Simulation summary

* amorphous form of InGaZnO₄, O atom (of a hydroxyl; neighbours Zn at 1.98 Å (which has 4 O), In at 2.20 Å (6 O), In at 2.46 Å (6 O); H at 0.980 Å; 0.98 Å from the defect) at interstitial H (charge +1; as a hydroxyl; nearest metals Zn at 2.4 Å, In at 2.7 Å, In at 2.9 Å, Zn at 2.9 Å and In at 2.9 Å): r2SCAN ΔSCF (remark: a learned potential made the glass; includes a lasting rearrangement of the glass; without the cell's charged background, about 0.2 eV higher per unit of positive charge) O 1s chemical shift in binding energy, referenced to the average of all O sites in the defect-free film 1.44 eV
* monoclinic HfO2 [P21/c], C on O's site next to Sr on Hf's site, charge +4, at a 3-fold site of O, C1 symmetry, local vibrational mode: the 3rd highest of 4, mostly of atoms other than the defect's C: RPBE at r2SCAN's lattice (remark: its lab check passed, but had no case like this) harmonic vibrational frequency 1060 1/cm